Calculated properties

PdNi (space group P3m1) by DFT (r2SCAN) → magnetic moment 0.54 μB per atom
AgHg2AlS4 (space group I-42m, #121), (100)-oriented surface, 14.4 Å film by HISS → calculated smallest direct gap 2.569 eV
Ba2Sr6Ca (space group C2/m, #12), (110)-oriented surface, 10.8 Å film by WC → work function 2.35 eV
YRh2PtB (space group P2/m, #10), Zr-for-Y substitution (ZrY), 1 in 6 by hybrid DFT (HSE06) → density of states within about 0.4 eV of the Fermi level 0.269 states/eV per atom
litharge (plumbous oxide), Ir-for-Pb substitution (IrPb), 1 in 16 by rVV10 (remark: doubtful: differences from other cells or methods may come from unequal k-meshes, smearings or other settings) → largest spin moment on one atom 0.614 μB
Ti2Nb3N5 (space group C2/m, #12), (010)-oriented surface, 8.6 Å film by PET-MAD-S 1.6 (machine-learned potential) → surface energy 1.01 J/m²
Sc7Rh2Se2 (space group Imm2, #44) by DFT-PBEsol (remark: without LO-TO splitting) → highest zone-center phonon 275 cm⁻¹
Sr2Rh5Zn5 (space group Pmmm, #47), Ca-for-Sr substitution (CaSr) (next to 12 Rh and 6 Zn), 1 in 4 by hybrid DFT (HSE06) → density of states within about 0.4 eV of the Fermi level 0.351 states/eV per atom
Pt2NiCu3 (space group C2/m) by DFT (r2SCAN) → lattice constant a 8.617 Å, lattice constant b 2.675 Å, lattice constant c 7.249 Å
Ti2NbZn3 (space group P4/mmm, #123) by MS0 (remark: doubtful: it includes the strain energy of another functional's geometry) → formation energy -0.20 eV per atom
tungsten diboride (WB2) (space group R-3m, #166), Ti-for-W substitution (TiW), 25% Ti by BLYP → density of states within about 0.4 eV of the Fermi level 0.265 states/eV per atom
FrLiAg2S2 (space group C2/m, #12) by PBE0 (remark: doubtful: it includes the strain energy of another functional's geometry) → energy of mixing from FrLi3S2 and FrAg3S2 in the P-3m1 structure -19.19 meV/atom
Mg4Pt2Ga3 (space group C2/m, #12) by DFT (r2SCAN) → formation energy -0.57 eV per atom
HfTiZnGa (space group I-4m2, #119), (100)-oriented surface, 6.2 Å film by DFT (r2SCAN) → density of states within about 0.2 eV of the Fermi level 1.057 states/eV per atom
ZrTiPdIn (space group P4mm, #99), (110)-oriented surface, 12.8 Å film by WC → density of states within about 0.2 eV of the Fermi level 1.025 states/eV per atom
LaAu3In4 (space group P4/mmm, #123), Cd-for-Au substitution (CdAu) (5-fold site), 1 in 12 by r²SCAN+SOC (remark: doubtful: it includes the strain energy of another functional's geometry) → substitution energy 0.78 eV
GaAlS3 (space group Cmc2_1, #36), free-standing 2D crystal, 1 layer by TASK → calculated smallest direct gap 4.143 eV
Ta2RuCoSi2 (space group R-3m, #166), (11-20)-oriented surface, 3.9 Å film by DFT (r2SCAN) → surface energy 2.03 J/m²
ScIn2AlN4 (space group R3m, #160), Hg-for-Al substitution (HgAl), 1 in 4 by DFT (r2SCAN) → lattice constant a 3.212 Å, lattice constant c 31.12 Å, mean distance from the doped site to its 6 nearest neighbours 2.329 Å, change in volume per atom 3.264 %
ScZrRuCo (space group F-43m, #216), Ni-for-Co substitution (NiCo), 1 in 8 by DFT-PBEsol → density of states within about 0.4 eV of the Fermi level 0.540 states/eV per atom, spin polarisation near the Fermi level 9.67 %, net spin moment of the cell 1.681 μB, largest spin moment on one atom 0.347 μB
Al2S2Se (space group C2/m), sheet, 4 layers by rVV10 → ionization energy 5.98 eV
Sr3TiRuO7 (space group I4mm, #107), neutral O monovacancy (VO) (next to 2 Ru), 48-atom cell, from the pure elements by DFT (r2SCAN) (remark: doubtful: the cells may differ in a second way, such as a distortion that only some of them made, so their differences needn't come from the stated change) → formation energy 3.81 eV
Pd5Zn2Si (space group Pbam, #55), Cu-for-Zn substitution (CuZn), 1 in 8 by hybrid DFT (HSE06) (remark: doubtful: it includes the strain energy of another functional's geometry) → substitution energy 0.93 eV
Ca6RuO8 (space group I4/mmm, #139), neutral O monovacancy (VO) (5-fold site), 30-atom cell by hybrid DFT (HSE06) (remark: doubtful: the average over energy may be far from the value at the Fermi level itself, and can even change the other way) → density of states within about 0.4 eV of the Fermi level 0.025 states/eV per atom, spin polarisation near the Fermi level -99.68 %